Computed values

[r2SCAN meta-GGA] Mn2VAl (space group Fm-3m), neutral missing Al atom, Al-rich chemical potentials (remark: ends as V on Al's site beside a vacancy of V): formation energy = 2.88 eV
[r2SCAN+rVV10] Ca3Bi2Te6 (space group R-3m), neutral missing Bi atom, Bi-rich chemical potentials (remark: ends as Ca on Bi's site, 4.7 Å from a vacancy of Ca): formation energy = 2.04 eV
[r2SCAN meta-GGA] Fe2Al3Si (space group Fd-3m), neutral missing Si atom, Si-rich chemical potentials: formation energy = 1.57 eV
[r2SCAN meta-GGA] La2MnZrS6 (space group P21/c), neutral missing Zr atom, Zr-rich chemical potentials (remark: ends as Mn on Zr's site, 4.8 Å from a vacancy of Mn): formation energy = 6.51 eV
[r2SCAN meta-GGA] Cu2ZnO4 (space group Fd-3m), neutral Cu vacancy, Cu-rich (remark: ends as Zn on Cu's site beside a vacancy of Zn): formation energy = 5.18 eV
[r2SCAN meta-GGA] ScPdZn (space group Cmcm), neutral missing Sc atom, Sc-rich chemical potentials (remark: ends as Zn on Sc's site beside a vacancy of Zn): formation energy = 2.78 eV
[r2SCAN meta-GGA] Pr3Pd6Sb5 (space group Pmmn), neutral missing Sb atom, Wyckoff position 2a at (0.25, 0.25, 0.84), Sb-rich limit (remark: ends as Pd on Sb's site, 4.0 Å from a vacancy of Pd): formation energy = 1.93 eV
[r2SCAN meta-GGA] Dy2Pd2Pb (space group P4/mbm), neutral Pb vacancy, Pb-rich (remark: ends as Pd on Pb's site, 4.8 Å from a vacancy of Pd): formation energy = 1.83 eV
[r2SCAN meta-GGA] YVO4 (space group I41/amd), neutral O vacancy, O-rich: formation energy = 5.70 eV
[r2SCAN meta-GGA] Hf2Ag (space group I4/mmm), neutral missing Hf atom, Hf-rich chemical potentials (remark: ends as Ag on Hf's site beside a vacancy of Ag): formation energy = 2.91 eV
[r2SCAN meta-GGA] Mg2SiO4 (space group Cmc21), neutral missing Si atom, Si-rich chemical potentials: formation energy = 12.74 eV
[r2SCAN meta-GGA] Zr5CuSn3 (space group P63/mcm), neutral missing Sn atom, Sn-rich chemical potentials (remark: ends as Cu on Sn's site beside a vacancy of Cu): formation energy = 2.49 eV
[r2SCAN meta-GGA] A15 Cr3Ir, neutral missing Ir atom, Ir-rich chemical potentials: formation energy = 3.35 eV
[r2SCAN meta-GGA] 4H-SiC (space group P63mc), neutral missing Si atom, 2b site (1/3, 2/3, 0.25), Si-rich conditions: formation energy = 7.61 eV
[r2SCAN+rVV10] BaAgSb (space group P63/mmc), neutral missing Sb atom, Sb-rich chemical potentials (remark: ends as Ag on Sb's site beside a vacancy of Ag): formation energy = 2.92 eV
[r2SCAN meta-GGA] Bi3IrO7 (space group P-1), neutral missing Ir atom, 1b lattice site, (x, y, z) = (0, 0, 0.5), Ir-rich chemical potential limit (remark: ends as Bi on Ir's site beside a vacancy of Bi): formation energy = 3.83 eV
[r2SCAN+rVV10] CuGaTeSe (space group Cc), neutral missing Ga atom, Ga-rich chemical potentials (remark: ends as Cu on Ga's site beside a vacancy of Cu): formation energy = 1.34 eV
[r2SCAN meta-GGA] Zr4Ta2C5 (space group C2/m), neutral missing Ta atom, Ta-rich chemical potentials (remark: ends as Zr on Ta's site beside a vacancy of Zr): formation energy = 5.68 eV
[r2SCAN meta-GGA] Hf3Ni4Ge4 (space group Immm), neutral missing Ge atom, 4h position, fractional coordinates 0, 0.2, 0.5, under germanium-rich conditions (remark: ends as Ni on Ge's site, 4.5 Å from a vacancy of Ni): formation energy = 2.43 eV
[r2SCAN+rVV10] SnGeTe2 (space group R3m), neutral Ge vacancy, Ge-rich (remark: ends as Sn on Ge's site, 4.6 Å from a vacancy of Sn): formation energy = -0.40 eV
[r2SCAN meta-GGA] YMgZn (space group P-62m), neutral missing Y atom, Y-rich chemical potentials (remark: ends as Zn on Y's site beside a vacancy of Zn): formation energy = 2.59 eV
[r2SCAN meta-GGA] Cu5Si2S7 (space group Cc), neutral Si vacancy, site 4a at 0.14 0.17 0.71, Si-rich (remark: ends as Cu on Si's site beside a vacancy of Cu): formation energy = 2.88 eV
[r2SCAN meta-GGA] Ag3SnP7 (space group P21/m), neutral missing Sn atom, Sn-rich chemical potentials: formation energy = 2.65 eV
[r2SCAN meta-GGA] Sr6BiAl(BO3)6 (space group R-3), neutral Bi vacancy, Bi-rich (remark: ends as Sr on Bi's site beside a vacancy of Sr): formation energy = 6.01 eV
[r2SCAN meta-GGA] Mn3Ni5 (space group Cmmm), neutral missing Ni atom, in the nickel-rich limit, 4e position at fractional coordinates 0.25, 0.25, 0: formation energy = 1.83 eV
[r2SCAN+rVV10] orpiment (As2S3) (space group P21/c), neutral missing As atom, in the arsenic-rich limit, 4e position at fractional coordinates 0.38, 0.18, 0.01: formation energy = 1.54 eV
[r2SCAN meta-GGA] LiCa3OsO6 (space group R-3c), neutral missing Ca atom, Ca-rich chemical potentials (remark: ends as Li on Ca's site beside a vacancy of Li): formation energy = 6.56 eV
[r2SCAN meta-GGA] Ti9SnO20 (space group C2/m), neutral missing Sn atom, Sn-rich chemical potentials: formation energy = 8.94 eV
[r2SCAN meta-GGA] Ta4NbC4 (space group I4/m), neutral missing Ta atom, Ta-rich chemical potentials (remark: ends as Nb on Ta's site, 4.5 Å from a vacancy of Nb): formation energy = 3.01 eV
[r2SCAN meta-GGA] Co21Sn2B6 (space group Fm-3m), neutral Sn vacancy, Sn-rich (remark: ends as Co on Sn's site, 4.5 Å from a vacancy of Co): formation energy = 0.99 eV
[r2SCAN meta-GGA] stannite Cu2HgGeS4 (space group I-42m), neutral Ge vacancy, Ge-rich (remark: ends as Cu on Ge's site beside a vacancy of Cu): formation energy = 2.02 eV
[r2SCAN meta-GGA] MgNb2S4 (space group Pnnm), neutral missing Nb atom, Nb-rich chemical potentials (remark: ends as Mg on Nb's site, 4.6 Å from a vacancy of Mg): formation energy = 3.07 eV